{"formula": "ordered In0.25Ga0.75Se0.75S0.25", "sg": "R3m", "case": "neutral Ga vacancy (next to 1 Ga and 3 Se), 32-atom cell, from the pure elements", "xc": "DFT (LDA)", "remark": "doubtful: it includes the strain energy of another functional's geometry", "formation energy [eV]": 3.04}
{"formula": "Y4InSe3", "sg": "I4/mmm", "case": "(100) surface, 14.5 Å film", "xc": "DFT-r2SCAN", "mean distance to the nearest neighbour [Å]": 2.882, "distance between the film's outermost nuclei [Å]": 12.35, "shortest distance between two atoms [Å]": 2.789}
{"formula": "Ga2AlPAs2", "sg": "Imm2", "case": "(010) surface, 11.9 Å film", "xc": "DFT (LDA)", "electron affinity [eV]": 4.45}
{"formula": "(11-20) N1 Sc2 Sn1 surface", "sg": "P6_3/mmc", "case": "8.2 Å film", "xc": "MS-B86bl", "density of states within about 0.2 eV of the Fermi level [states/eV per atom]": 0.593}